First-principles data

[r2SCAN+DMFT at 600 K with a fixed double counting, paramagnetic, with an assumed rate for phonons] MnPtAl intermetallic (P-62m, no. 189): DMFT resistivity at 600 K = 156 uOhm cm, paramagnetic DMFT Seebeck coefficient at 600 K = 5 uV/K